Compound & Case & Theory & Remark & Result \\
\hline
the reaction CHNH2* → CHNH* + H* on Si-terminated hexagonal MoSi2(10-11) & - & r2SCAN+rVV10//rev-vdW-DF2 & the same calculation in rev-vdW-DF2 missed its lab check & forward barrier E$_a$,fwd, referenced to the adsorbed reactant 1.00 eV \\
the reaction cyclo[CH2CH2CH2CHCHCH]* → chd* + H* on Si-terminated C49-TiSi2(021) (axes a < c < b) & chd: 1,3-cyclohexadiene & RPBE//rev-vdW-DF2 & the surface itself rearranges & forward barrier E$_a$,fwd, referenced to the adsorbed reactant 0.91 eV \\
elementary step NH$_2$* + * → NH* + H* on Cu(111) & - & r2SCAN+rVV10//rev-vdW-DF2 & the same calculation in rev-vdW-DF2 missed its lab check & forward barrier E$_a$,fwd, referenced to the adsorbed reactant 1.42 eV \\
Al(C$_2$H$_5$)$_3$Cl* → Al(C$_2$H$_5$)$_2$Cl* + C$_2$H$_5$* on Al-terminated θ-CuAl$_2$(001) & - & optB88-vdW//rev-vdW-DF2 & the same calculation in rev-vdW-DF2 missed its lab check & forward barrier E$_a$,fwd, referenced to the adsorbed reactant 0.37 eV \\
elementary step CH$_3$C(CH)C(CH$_2$)(CH$_3$)O* + * → CH$_3$C(C)C(CH$_2$)(CH$_3$)O* + H* on Ru(0001) & - & rev-vdW-DF2 & this method missed its lab check & forward barrier E$_a$,fwd, referenced to the adsorbed reactant 0.10 eV \\
reaction Ni(CH2CHCH2)(Cp)* → Ni(CH2CHCH2)* + (Cp)* on Ni/Si-terminated NiSi(111) & - & RPBE//rev-vdW-DF2 & DFT didn't follow the whole path & forward barrier E$_a$,fwd, referenced to the adsorbed reactant 0.43 eV; apparent activation barrier, referenced to the gas-phase reactant -0.14 eV \\
elementary step AlCl$_2$* + * → AlCl* + Cl* on Ir(111) & - & optB88-vdW//rev-vdW-DF2 & the same calculation in rev-vdW-DF2 missed its lab check & forward barrier E$_a$,fwd, referenced to the adsorbed reactant 0.37 eV \\
the reaction Rh(cyclo[C(CHCH3)CHCHCHCH])* → Rh* + cyclo[C(CHCH3)CHCHCHCH]* on Rh(211) & - & RPBE//rev-vdW-DF2 & close to its periodic image, so may depend on the cell's size & forward barrier E$_a$,fwd, referenced to the adsorbed reactant 0.53 eV \\
*MoOCl$_4$ → *MoOCl$_3$ + *Cl on Mo(110) predosed with oxygen to 5.3 atoms nm⁻² & slab cell with a surface area of 1.12 nm² & r2SCAN+rVV10//rev-vdW-DF2 & the same calculation in rev-vdW-DF2 missed its lab check on clean surfaces' barriers; the layer rearranges into a higher form than its reference, and a lower one may exist; an adsorbed state may be short-lived; it may split as it lands & forward barrier E$_a$,fwd, referenced to the adsorbed reactant 0.02 eV \\
dissociation of adsorbed CH$_3$C(CH$_3$)NCHC into CH$_3$C(CH$_2$)NCHC* and H* on Si-terminated NiSi$_2$(111) & - & optB88-vdW//rev-vdW-DF2 & the same calculation in rev-vdW-DF2 missed its lab check & forward barrier E$_a$,fwd, referenced to the adsorbed reactant 0.58 eV \\
fragmentation of Ru(CH₃CH(CH₂)CH₃)Cl₃ into RuCl₃ and CH₃CH(CH₂)CH₃ (all adsorbed) on the aluminum-terminated (100) facet of RuAl & - & r2SCAN+rVV10//rev-vdW-DF2 & the same calculation in rev-vdW-DF2 missed its lab check & forward barrier E$_a$,fwd, referenced to the adsorbed reactant 1.48 eV \\
reaction cyclo[CCHCHCHCH]* → cyclo[CCHCCHCH]* + H* on N-terminated ε-TaN(10-11) & - & rev-vdW-DF2 & this method missed its lab check & forward barrier E$_a$,fwd, referenced to the adsorbed reactant 1.66 eV \\
cyclo[CCCHCHCH]* → CCHCHCHC* on the Al-terminated (110) slab of Al$_3$Ti & - & optB88-vdW//rev-vdW-DF2 & the same calculation in rev-vdW-DF2 missed its lab check & forward barrier E$_a$,fwd, referenced to the adsorbed reactant 0.49 eV \\
the reaction CH2NH2* → CH2* + NH2* on N/Ti-terminated TiN(100) & - & optB88-vdW//rev-vdW-DF2 & the same calculation in rev-vdW-DF2 missed its lab check & forward barrier E$_a$,fwd, referenced to the adsorbed reactant 1.43 eV \\
CH$_3$N(CH$_3$)CH$_2$CN(CH$_3$)CH$_3$* dissociation into CH$_3$N(CH$_3$)CCH$_2$* and N(CH$_3$)$_2$* on the Al/Ni-terminated NiAl(110) surface & - & rev-vdW-DF2 & this method missed its lab check & forward barrier E$_a$,fwd, referenced to the adsorbed reactant 0.67 eV \\
dissociation of adsorbed SiClOCH$_3$ into SiOCH$_3$* and Cl* on Si-terminated TaSi$_2$(10$\bar{1}$2) & - & optB88-vdW//rev-vdW-DF2 & the same calculation in rev-vdW-DF2 missed its lab check & forward barrier E$_a$,fwd, referenced to the adsorbed reactant 0.39 eV \\
SiCl$_3$OCH(CH$_2$N(CH$_3$)$_2$)(CH$_3$)* → dmap* + SiCl$_3$* on Ni-terminated δ-Ni$_2$Si(100) (b < a < c) & dmap: 1-dimethylamino-2-propoxide & rev-vdW-DF2 & this method missed its lab check; it probably has a faster way to split; DFT didn't follow the whole path & forward barrier E$_a$,fwd, referenced to the adsorbed reactant 0.82 eV; apparent activation barrier, referenced to the gas-phase reactant -0.92 eV \\
dissociation of adsorbed AlH$_3$Br into AlH$_2$Br* and H* on Al-terminated Al$_3$Ta(110) & - & RPBE//rev-vdW-DF2 & - & forward barrier E$_a$,fwd, referenced to the adsorbed reactant 0.19 eV \\
dissociation of adsorbed MoOCl$_2$ into MoOCl* and Cl* on Si-terminated Mo$_3$Si(110) & - & r2SCAN+rVV10//rev-vdW-DF2 & the same calculation in rev-vdW-DF2 missed its lab check; the saddle is mainly another motion than the bond's breaking & forward barrier E$_a$,fwd, referenced to the adsorbed reactant 0.12 eV \\
AlH(acac)(ads) → AlH(ads) + acac(ads) on Ni(111) & acac: acetylacetonate & rev-vdW-DF2 & this method missed its lab check; only an estimate, as no saddle converged; further bonds break past the saddle & forward barrier E$_a$,fwd, referenced to the adsorbed reactant 2.13 eV \\
reaction CH2CH* → CH2C* + H* on Si-terminated ZrSi2(021) (axes c < a < b) & - & RPBE//rev-vdW-DF2 & - & forward barrier E$_a$,fwd, referenced to the adsorbed reactant 1.03 eV \\
reaction Al(CH$_3$)$_2$Cl* → Al(CH$_3$)Cl* + CH$_3$* on Al-terminated γ-TiAl(110) & - & optB88-vdW//rev-vdW-DF2 & the same calculation in rev-vdW-DF2 missed its lab check & forward barrier E$_a$,fwd, referenced to the adsorbed reactant 0.08 eV; apparent activation barrier, referenced to the gas-phase reactant -1.21 eV \\
Co–Cl bond scission of CoCl* to Co* + Cl* over the Si termination of CoSi$_2$(111) & - & rev-vdW-DF2 & this method missed its lab check & forward barrier E$_a$,fwd, referenced to the adsorbed reactant 0.44 eV \\
CH$_3$N* dissociation to CH$_2$N* + H* over Si-terminated TiSi(210) (lattice constants b < c < a) & - & optB88-vdW//rev-vdW-DF2 & the same calculation in rev-vdW-DF2 missed its lab check & forward barrier E$_a$,fwd, referenced to the adsorbed reactant 0.83 eV \\
the reaction Mo(OH)Cl4* → MoCl4* + OH* on Mo/N-terminated β-Mo2N(001) & - & RPBE//rev-vdW-DF2 & - & forward barrier E$_a$,fwd, referenced to the adsorbed reactant 0.92 eV \\
the reaction CH2CHCCH* → CH2CHCC* + H* on Al/Rh-terminated RhAl(110) & - & optB88-vdW//rev-vdW-DF2 & the same calculation in rev-vdW-DF2 missed its lab check & forward barrier E$_a$,fwd, referenced to the adsorbed reactant 1.15 eV; apparent activation barrier, referenced to the gas-phase reactant -1.01 eV \\
the reaction HfCl4* → HfCl3* + Cl* on Hf/N-terminated HfN(100) & - & rev-vdW-DF2 & this method missed its lab check; the program warned about an electronic state & forward barrier E$_a$,fwd, referenced to the adsorbed reactant 1.22 eV; apparent activation barrier, referenced to the gas-phase reactant -3.14 eV \\
dissociation of adsorbed NbH$_2$ into NbH* and H* on Si-terminated NbSi$_2$(10$\bar{1}$2) & - & RPBE//rev-vdW-DF2 & the surface itself rearranges & forward barrier E$_a$,fwd, referenced to the adsorbed reactant 0.43 eV \\
surface reaction CH$_2$NH* → CHNH* + H* on the Si-terminated MnP-type RhSi(011) surface (axes b < a < c) & - & RPBE//rev-vdW-DF2 & - & forward barrier E$_a$,fwd, referenced to the adsorbed reactant 0.76 eV; apparent activation barrier, referenced to the gas-phase reactant -0.04 eV \\
decomposition of adsorbed SiH(CH$_3$)$_3$ to adsorbed SiH(CH$_3$)$_2$ and adsorbed CH$_3$ on the Co(0001) surface & - & r2SCAN+rVV10//rev-vdW-DF2 & the same calculation in rev-vdW-DF2 missed its lab check; it probably has a faster way to split & forward barrier E$_a$,fwd, referenced to the adsorbed reactant 1.17 eV; apparent activation barrier, referenced to the gas-phase reactant 0.71 eV \\
CCCCC* → CCCC* + C* on Si-terminated tetragonal WSi$_2$(112) & - & RPBE//rev-vdW-DF2 & the surface itself rearranges; the saddle has no imaginary mode on a rigid slab & forward barrier E$_a$,fwd, referenced to the adsorbed reactant 1.72 eV \\
bond-breaking step that turns adsorbed CH$_3$CCH$_3$ into adsorbed CH$_3$CCH$_2$ plus hydrogen adatom on Co/Si-terminated CoSi(100) & - & RPBE//rev-vdW-DF2 & - & forward barrier E$_a$,fwd, referenced to the adsorbed reactant 0.28 eV \\